Formula, Space group, Functional, Remark, Pugh's ductility index (B/G), Longitudinal sound velocity [km/s], Transverse wave speed cT [km/s], Average elastic wave velocity vm [km/s], ΘD [K], Lower limit of lattice thermal conductivity [W/(m K)]
Ca4SiP, P4/mmm, r2SCAN meta-GGA, "metallic, and in good metals electrons carry most of the heat", 1.57, 6.14, 3.61, 4.00, 390, 0.80
La8Ti, I4/mmm, r2SCAN meta-GGA, "metallic, and in good metals electrons carry most of the heat", 1.76, 2.71, 1.54, 1.71, 156, 0.30
BaNiGe3, I4mm, r2SCAN meta-GGA, "metallic, and in good metals electrons carry most of the heat", 1.65, 4.52, 2.61, 2.90, 317, 0.73
SrCaMnF6, P312, r2SCAN+U, -, 2.59, 5.30, 2.67, 3.00, 357, 0.95
TiTaMoAl, P4mm, r2SCAN meta-GGA, "metallic, and in good metals electrons carry most of the heat", 2.10, 5.55, 2.99, 3.34, 392, 1.0
Zr2Ru4Ga3, C2/m, r2SCAN meta-GGA, "metallic, and in good metals electrons carry most of the heat", 3.30, 5.28, 2.45, 2.76, 330, 0.91
Ba2Sr2Sb2S, I4/mmm, r2SCAN+rVV10, -, 1.67, 3.80, 2.20, 2.44, 215, 0.40
ScNi2Ge2Si, I4/mmm, r2SCAN meta-GGA, "metallic, and in good metals electrons carry most of the heat", 2.15, 5.89, 3.15, 3.52, 425, 1.1
La2Ag2O2TeSe, P4mm, r2SCAN meta-GGA, -, 2.05, 4.03, 2.19, 2.45, 263, 0.61
C8H32N4O16P4, P-1, r2SCAN+rVV10, -, 2.30, 4.02, 2.11, 2.36, 344, 1.1
Y2AuZn3Ga4, P-4m2, r2SCAN meta-GGA, "metallic, and in good metals electrons carry most of the heat", 2.22, 4.36, 2.32, 2.59, 293, 0.72
SrCaCrNbO6, Pc, r2SCAN+U, -, 1.80, 7.78, 4.40, 4.89, 638, 1.8
Ta4Mo3Fe, Pmmm, r2SCAN meta-GGA, "metallic, and in good metals electrons carry most of the heat", 2.35, 5.08, 2.65, 2.96, 349, 0.90
ZnNiGe2O6, C2/c, r2SCAN+U, -, 2.11, 6.07, 3.27, 3.65, 489, 1.4
AsS5F, P1, r2SCAN+rVV10, -, 2.20, 3.50, 1.86, 2.08, 219, 0.50
perovskite cesium calcium hydride, Pm-3m, r2SCAN meta-GGA, -, 1.20, 4.19, 2.63, 2.90, 320, 0.73